1. diamond cubic silicon, bismuth–zinc complex (Bi(Si)–Zn(Si)), charge 0, spin 1/2, about Cs symmetry, nucleus: Si with 1 Zn at 2.33 Å and 3 Si at 2.33 to 2.35 Å, 4.03 Å from the atom with the most spin, mean of 2 alike: hybrid DFT (HSE06) (remark: probably depends on the cell's size; rough, as it's sensitive to the k-mesh; the isotropic part lacks core polarization) principal ²⁹Si hyperfine value (smallest in size) -1.32 MHz, principal ²⁹Si hyperfine value (middle in size) -2.14 MHz, principal ²⁹Si hyperfine value (largest in size) -19.0 MHz
2. 3C-SiC (space group F-43m), Sc on Si's site, 3C polytype, charge 0, spin 1/2, about C3v symmetry, nucleus: Si with 4 C at 1.88 to 1.89 Å, 3.3 Å from the atom with the most spin, mean of 3 alike: hybrid DFT (HSE06) (remark: the isotropic part lacks core polarization) principal ²⁹Si hyperfine value (smallest in size) 1.88 MHz, principal ²⁹Si hyperfine value (middle in size) 2.82 MHz, principal ²⁹Si hyperfine value (largest in size) 3.19 MHz